First-principles data

At the a mean-field microkinetic model on RPBE//rev-vdW-DF2 (worse than guessing on published processes) level, IrCp(CO)₂-based thermal ALD of Ir on the Ir(111) substrate with CH₃CH₂OH as the reactant gas (doses: 10 Pa for 2 s then 100 Pa for 10 s, with 5 s purges) (remark: this model missed its lab check; the precursor already loosens a ligand as it lands; the model has no sink for the precursor's carbon, so any that stays limits growth; no growth of Ir, with solid C favoured; that may be false, as this functional puts deposition too far uphill) shows a net growth per cycle (GPC) of Ir at 200 °C of 0.00 atoms/nm², a net growth per cycle (GPC) of Ir at 300 °C of 0.00 atoms/nm² and a net growth per cycle (GPC) of Ir at 400 °C of 0.00 atoms/nm².
At the a mean-field microkinetic model on RPBE//rev-vdW-DF2 (worse than guessing on published processes) level, thermal ALD of IrSi on Si-terminated IrSi(011) (axes b < a < c) from IrCl(CO)3, then SiH2Cl2 (doses: 10 Pa for 2 s then 100 Pa for 10 s, with 5 s purges) (remark: this model missed its lab check; growth from the precursor alone may be false; the model has no sink for the precursor's carbon, so any that stays limits growth; some by-products' volatility is assumed; saturation is unsure, as dense layers rebuild the surface; self-limited growth, off the film's composition; the amount may depend on the film's assumed reach) shows a net growth per cycle (GPC) of Ir at 400 °C of 8.6 atoms/nm² and a net growth per cycle (GPC) of Si at 400 °C of 3.2 atoms/nm².